DFT results

O2 on monolayer gold supported on niobium (110) at a strain of +8% and an oxygen coverage of 1/4 monolayer was studied in PET-MAD (a learned potential), where its O2 dissociation barrier equals 0.00 eV and its O2 dissociative adsorption energy equals -8.66 eV. O2 on Re(0001) at -4.5% strain, with oxygen at 1/2 ML was studied in PET-MAD (a learned potential), where its O2 dissociation barrier equals 0.00 eV and its O2 dissociative adsorption energy equals -7.59 eV. Within r²SCAN (our DFT code, free layers: 2, k points: 12, layers: 4), O2 on 1/2 ML O/Sc(0001) is found to have a O2 dissociation barrier of 0.00 eV, a O2 dissociative adsorption energy of -13.5 eV and a work function before O2 arrives of 3.18 eV. O2 on Nb(110), bare was studied in PET-MAD (a learned potential), where its O2 dissociation barrier equals 0.00 eV and its O2 dissociative adsorption energy equals -11.7 eV. O2 on a monolayer of Re on Os(0001) at -3% strain, with oxygen at 3/4 ML was studied in PET-MAD (a learned potential), where its O2 dissociation barrier equals 0.00 eV and its O2 dissociative adsorption energy equals -7.02 eV. O2 on a Cd monolayer on W(110) with 3/8 ML of preadsorbed O next to the pair was studied in PET-MAD (a learned potential), where its O2 dissociation barrier equals 0.00 eV and its O2 dissociative adsorption energy equals -4.28 eV. O2 on a monolayer of Os on Co(0001) at +8% strain, with oxygen at 3/4 ML was studied in the mean of r²SCAN and BEEF-vdW, where its O2 dissociation barrier equals 0.92 eV and its O2 dissociative adsorption energy equals -2.49 eV. O2 on a clean Au monolayer on Ta(110) under +8% strain was studied in BEEF-vdW (Quantum ESPRESSO), where its O2 dissociation barrier equals 0.28 eV, its O2 dissociative adsorption energy equals -3.44 eV and its work function before O2 arrives equals 4.43 eV. O2 interacting with the +2%-strained Ru(0001) slab carrying 3/4 ML of chemisorbed oxygen was studied in BEEF-vdW (VASP), where its O2 dissociation barrier equals 0.20 eV, its O2 dissociative adsorption energy equals -3.23 eV and its work function before O2 arrives equals 6.63 eV. O2 interacting with the -2.2%-strained Os(0001) slab carrying 3/4 ML of chemisorbed oxygen was studied in the mean of r²SCAN and BEEF-vdW, where its O2 dissociation barrier equals 0.91 eV, its O2 dissociative adsorption energy equals -1.88 eV and its work function before O2 arrives equals 6.22 eV. O2 on 1/4 ML O/Co(0001) was studied in the mean of r²SCAN and BEEF-vdW, where its O2 dissociation barrier equals 0.00 eV, its O2 dissociative adsorption energy equals -3.14 eV and its work function before O2 arrives equals 5.73 eV. O2 on 1/2 ML O/Be(0001) was studied in BEEF-vdW (VASP), where its O2 dissociation barrier equals 0.00 eV, its O2 dissociative adsorption energy equals -12.2 eV and its work function before O2 arrives equals 3.83 eV. O2 on pristine Ir(111) was studied in the mean of r²SCAN and BEEF-vdW, where its O2 dissociation barrier equals 0.00 eV and its O2 dissociative adsorption energy equals -3.11 eV. Within PET-MAD (a learned potential), O2 on a V monolayer on Ru(0001) with 1/4 ML of preadsorbed O is found to have a O2 dissociation barrier of 0.00 eV and a O2 dissociative adsorption energy of -11.8 eV. O2 on a monolayer of Zn on Os(0001) at -4% strain, bare was studied in r²SCAN (our DFT code), where its O2 dissociation barrier equals 0.096 eV, its O2 dissociative adsorption energy equals -3.91 eV and its work function before O2 arrives equals 4.55 eV. Within the mean of r²SCAN and BEEF-vdW, O2 on W(110) with 3/8 ML of preadsorbed O next to the pair is found to have a O2 dissociation barrier of 0.00 eV, a O2 dissociative adsorption energy of -7.29 eV and a work function before O2 arrives of 5.12 eV.